CaScO2(NO2) [#35] by HSE → calculated Eg^dir 3.48 eV, density ρ 2.93 g/cm3, energy above the lowest-energy combination of other phases 173 meV per atom
Cd2CrVO6 [#14] by r²SCAN+U → calculated Eg^dir 1.02 eV
ZnNiO2 [#123] by r²SCAN → calculated Eg^dir 1.88 eV
Bi2MnO4 [#4] by HSE → calculated Eg^dir 2.38 eV
RbPaSe3 [#194] by HSE → calculated Eg^dir 1.28 eV
CaLu2HfO6 [#4] by r²SCANh → calculated Eg^dir 6.42 eV, calculated electronic band gap Eg with SOC included 6.36 eV, density ρ 8.60 g/cm3, energy above the lowest-energy combination of other phases 51 meV per atom
CsRb3S2 [#11] by HSE → calculated Eg^dir 3.22 eV
Si16Sb8As30Te9 [#147] by HSE → calculated Eg^dir 0.54 eV
Rb3LuAs2O6 [#164] by HSE → calculated Eg^dir 4.82 eV, density ρ 5.03 g/cm3, energy above the lowest-energy combination of other phases -21 meV per atom
La4Zr3O12 [#146] by HSE → calculated Eg^dir 5.26 eV
MnMoBr5 [#12] by r²SCAN+U+rVV10 → calculated Eg^dir 2.77 eV
BaAg2TiSe4 [Ama2] by HSE → calculated Eg^dir 1.86 eV
ZnReCl6 [#225] by r²SCAN → calculated Eg^dir 0.51 eV
beryllium phosphinate (Be(H2PO2)2) [#92] by HSE → calculated Eg^dir 7.52 eV
CoHfO3 [R-3] by r²SCAN+U → calculated Eg^dir 3.55 eV
CuAuIBr [#67] by HSE → calculated Eg^dir 1.93 eV
LiBaAgS2 [#119] by r²SCAN+rVV10 → calculated Eg^dir 1.67 eV
Lu4B2O9 [#14] by HSE → calculated Eg^dir 6.46 eV, density ρ 8.41 g/cm3, energy above the lowest-energy combination of other phases 32 meV per atom
Sr6N3H2I [#164] by HSE → calculated Eg^dir 2.82 eV
K2CoFeTe3 [#8] by HSE → calculated Eg^dir 1.15 eV
RaBa2Cl6 [P-3m1] by HSE → calculated Eg^dir 6.85 eV
Cs2AgAuO2 [Fmmm] by HSE → calculated Eg^dir 2.62 eV
BaPtCl4 [#131] by HSE → calculated Eg^dir 3.08 eV
CsAgHfF6 [#156] by r²SCAN → calculated Eg^dir 3.94 eV
dysprosium orthotantalate (DyTaO4) [#15] by HSE (remark: 4f levels left out) → calculated Eg^dir 5.91 eV
Mn3Cr2Se6 [#12] by r²SCAN → calculated Eg^dir 0.34 eV
Ba2Zn2Te3F2 [I-4m2] by HSE → calculated Eg^dir 2.32 eV
K2BiRuO6 [#148] by r²SCAN → calculated Eg^dir 0.87 eV
Ca2H(BH4)3 [#6] by HSE → calculated Eg^dir 4.97 eV
Ba2HfSnO6 [P4/mmm] by r²SCAN → calculated Eg^dir 4.17 eV
caesium bromide (CsBr) [#216] by r²SCAN+rVV10 → calculated Eg^dir 4.63 eV; vs expt.: CsBr (Pm-3m): band gap = 7.3 eV
RbCu2Br3 [Cmcm] by HSE → calculated Eg^dir 3.40 eV